r2SCAN-L predicts that ScPd<sub>4</sub>As<sub>2</sub> in P4<sub>2</sub>/mnm, No. 136 has a density of electronic states g(E) within roughly 0.4 eV on either side of the Fermi level of 0.572 states/eV per atom. DFT (r2SCAN) predicts that a neutral Zn monovacancy in Hf<sub>2</sub>ZnC in R-3m, No. 166 (28-atom simulation cell) has a density of electronic states g(E) within roughly 0.4 eV on either side of the Fermi level of 0.387 states/eV per atom. vdW-DF2 predicts that Cu substituting for Ir (next to 1 Cr and 11 Ir) in CrIr8 in I4/mmm (1 in 24) has a density of electronic states g(E) within roughly 0.4 eV on either side of the Fermi level of 0.911 states/eV per atom. r2SCAN+rVV10 predicts that neutral antisite Co on the Rh sublattice in TaRhCoZn in I-4m2, No. 119 (32-atom simulation cell) has a density of electronic states g(E) within roughly 0.4 eV on either side of the Fermi level of 0.384 states/eV per atom. DFT (r2SCAN) gives Y<sub>4</sub>TaN<sub>5</sub> in I4, No. 79 a density of electronic states g(E) within roughly 0.4 eV on either side of the Fermi level of 0.223 states/eV per atom. HSE12 predicts that substitutional Cl on the S site (site 4 of 7) in NbW<sub>3</sub>S<sub>7</sub>Se in Cm, No. 8 (1-in-14 replacement) has a density of electronic states g(E) within roughly 0.4 eV on either side of the Fermi level of 0.126 states/eV per atom. DFT (PBEsol) predicts that neutral interstitial H in La<sub>2</sub>TiIr<sub>4</sub>Ge<sub>3</sub> in P-4m2, No. 115 (30-atom simulation cell) has a density of electronic states g(E) within roughly 0.4 eV on either side of the Fermi level of 0.657 states/eV per atom. DFT (r2SCAN) predicts that substitutional Bi on the Hf site (3-fold site) in Sc<sub>2</sub>Hf<sub>3</sub>N<sub>4</sub> in P-3m1, No. 164 (1-in-12 replacement) has a density of electronic states g(E) within roughly 0.4 eV on either side of the Fermi level of 0.248 states/eV per atom. DFT (PBEsol) gives a neutral Al-on-Nb antisite in NbMoAlC in P63mc (32-atom cell) a density of electronic states g(E) within roughly 0.4 eV on either side of the Fermi level of 0.433 states/eV per atom. r2SCAN+D4 predicts that La<sub>4</sub>As<sub>3</sub>Se in P2/c, No. 13 has a density of electronic states g(E) within roughly 0.4 eV on either side of the Fermi level of 0.273 states/eV per atom. DFT (PBEsol) predicts that tetragonal Sr₂InAuN₂ in P4mm has a density of electronic states g(E) within roughly 0.4 eV on either side of the Fermi level of 0.698 states/eV per atom and an energy of mixing ΔE<sub>mix</sub> (reference states: SrInN and SrAuN, both in space group P4/nmm) of -59.14 meV atom⁻¹. hybrid DFT (HSE06) gives Rh substituting for As in Cu3AsS4 in I-42m (1 in 4) a density of electronic states g(E) within roughly 0.4 eV on either side of the Fermi level of 0.042 states/eV per atom. OFR2 gives neutral antisite Sc on the Ru sublattice in Sc<sub>3</sub>Ru<sub>3</sub>Ge<sub>2</sub>Si in P-62m, No. 189 (27-atom simulation cell) a density of electronic states g(E) within roughly 0.4 eV on either side of the Fermi level of 0.401 states/eV per atom. MS0 gives Cu<sub>4</sub>ZnCdPb<sub>2</sub>Te<sub>8</sub> in Amm2, No. 38 a density of electronic states g(E) within roughly 0.4 eV on either side of the Fermi level of 0.329 states/eV per atom. hybrid DFT (HSE06) predicts that the neutral Sb self-interstitial in Hf<sub>3</sub>Ti<sub>7</sub>Ga<sub>3</sub>Sb<sub>3</sub> in P-62m, No. 189 (32-atom simulation cell) has a density of electronic states g(E) within roughly 0.4 eV on either side of the Fermi level of 0.421 states/eV per atom. DFT (LDA) gives a neutral Ba monovacancy (site 2 of 2) in Ba<sub>3</sub>Sn<sub>2</sub>BiO<sub>9</sub> in P-3m1, No. 164 (30-atom simulation cell) (remark: doubtful: the average over energy may be far from the value at the Fermi level itself, and can even change the other way) a density of electronic states g(E) within roughly 0.4 eV on either side of the Fermi level of 0.318 states/eV per atom.